First-principles data

CaSe6Sn4 (100) surface (Cmm2), 8.7 Å film by r2SCAN → E_vac − EF 4.89 eV
HfSTe, Sn substituting for Hf (12-fold site) in a sheet, 1 in 12 by HSE06 (remark: doubtful) → ionisation energy 5.21 eV
rubidium hexaiodopalladate(IV) (I4/m), (101)-oriented surface, 12.7 Å film by HSE06 → mean nearest-neighbour (NN) spacing 2.928 Å, height difference between the highest and lowest nuclei in the film 9.868 Å, shortest nearest-neighbor distance 2.679 Å
CrB-type GaLa (100) surface, 8.9 Å film by PET-MAD-S 1.6 (machine-learned potential) → surface energy σ 1.07 J/m^2